{"formula": "Zn2Pd3Nb(110)", "sg": "P4/mmm, No. 123", "case": "8.0 Å thick layer", "xc": "r2SCAN", "surface energy per unit area [J m⁻²]": 1.82}
{"formula": "CaSn2Te3", "sg": "P-3m1", "case": "(11-20) surface, 11.1 Å film", "xc": "r²SCAN+SOC", "remark": "doubtful: it includes the strain energy of another functional's geometry", "surface energy per unit area [J m⁻²]": 0.44}
{"formula": "IrRu3Hf4(100)", "sg": "I4/mmm, No. 139", "case": "4.6 Å thick layer", "xc": "PET-OMAD-S (machine-learned potential)", "surface energy per unit area [J m⁻²]": 1.98}
{"formula": "AlAg6(0001)", "sg": "R-3, No. 148", "case": "4.7 Å thick layer", "xc": "HSE06", "remark": "doubtful: it includes the strain energy of another functional's geometry", "surface energy per unit area [J m⁻²]": 0.78}
{"formula": "Ga3PtLa(100)", "sg": "I4mm, No. 107", "case": "6.5 Å thick layer", "xc": "PBEsol", "surface energy per unit area [J m⁻²]": 1.29}
{"formula": "NiMo4Ta5(110)", "sg": "P4/mmm, No. 123", "case": "9.0 Å thick layer", "xc": "HSE06", "remark": "doubtful: it includes the strain energy of another functional's geometry", "surface energy per unit area [J m⁻²]": 2.81}
{"formula": "ordered MgS0.5Se0.5(100)", "sg": "Pmmn, No. 59", "case": "5.6 Å thick layer", "xc": "TPSS", "remark": "doubtful: it includes the strain energy of another functional's geometry", "surface energy per unit area [J m⁻²]": 1.01}
{"formula": "Sn3Pd2RuMg3(10-10)", "sg": "P-62m, No. 189", "case": "19.7 Å thick layer", "xc": "PBEsol", "surface energy per unit area [J m⁻²]": 1.16}
{"formula": "Co2Al3", "sg": "I4/mmm", "case": "(101) surface, 8.6 Å film", "xc": "PET-OMat-S (machine-learned potential)", "surface energy per unit area [J m⁻²]": 2.25}
{"formula": "ZnRaPF(101)", "sg": "P4/nmm, No. 129", "case": "7.6 Å thick layer", "xc": "HSE06", "surface energy per unit area [J m⁻²]": 0.52}
{"formula": "SrO2(110)", "sg": "Immm, No. 71", "case": "9.1 Å thick layer", "xc": "r2SCAN", "surface energy per unit area [J m⁻²]": 0.51}
{"formula": "InP(100)", "sg": "P4_2/mnm, No. 136", "case": "7.2 Å thick layer", "xc": "Vashishta (force field)", "surface energy per unit area [J m⁻²]": 0.32, "measured": "InP (F-43m): surface energy 0.86 J/m² ((110) face, fracture surface energy)"}
{"formula": "TiMn2S4(010)", "sg": "Cm, No. 8", "case": "8.0 Å thick layer", "xc": "PBEsol", "remark": "doubtful", "surface energy per unit area [J m⁻²]": 0.91}
{"formula": "Ag3Pt2(101)", "sg": "I4/mmm, No. 139", "case": "5.5 Å thick layer", "xc": "SevenNet-0 (machine-learned potential)", "surface energy per unit area [J m⁻²]": 1.33}
{"formula": "Zn3Pt(100)", "sg": "Pmmn, No. 59", "case": "4.4 Å thick layer", "xc": "r2SCAN", "surface energy per unit area [J m⁻²]": 1.10}
{"formula": "Ni2CoNaO6(010)", "sg": "C2/m, No. 12", "case": "12.5 Å thick layer", "xc": "r2SCAN", "surface energy per unit area [J m⁻²]": 1.55}
{"formula": "AlCo2Ti(100)", "sg": "Imm2, No. 44", "case": "7.7 Å thick layer", "xc": "PET-OMat-S (machine-learned potential)", "surface energy per unit area [J m⁻²]": 2.34}
{"formula": "Hg2Zn3Se5", "sg": "Imm2", "case": "(100) surface, 4.1 Å film", "xc": "r2SCAN", "surface energy per unit area [J m⁻²]": 0.25}
{"formula": "AuLaSrSTe2(010)", "sg": "Cmcm, No. 63", "case": "7.2 Å thick layer", "xc": "r2SCAN", "surface energy per unit area [J m⁻²]": 0.50}
{"formula": "AlPt8(100)", "sg": "I4/mmm, No. 139", "case": "4.1 Å thick layer", "xc": "SG4", "remark": "doubtful: it includes the strain energy of another functional's geometry", "surface energy per unit area [J m⁻²]": 2.58}
{"formula": "Sn4NiIr(101)", "sg": "P4/mmm, No. 123", "case": "3.6 Å thick layer", "xc": "BEEF-vdW", "remark": "doubtful: it includes the strain energy of another functional's geometry", "surface energy per unit area [J m⁻²]": 0.69}
{"formula": "NaO2Cl(001)", "sg": "C2/c, No. 15", "case": "11.4 Å thick layer", "xc": "HISS", "remark": "doubtful: it includes the strain energy of another functional's geometry", "surface energy per unit area [J m⁻²]": 0.16}
{"formula": "GaCoRuV(110)", "sg": "F-43m, No. 216", "case": "8.2 Å thick layer", "xc": "r2SCAN", "remark": "doubtful", "surface energy per unit area [J m⁻²]": 2.29}
{"formula": "CoCrV4(110)", "sg": "P4/mmm, No. 123", "case": "4.1 Å thick layer", "xc": "PBEsol", "surface energy per unit area [J m⁻²]": 2.94}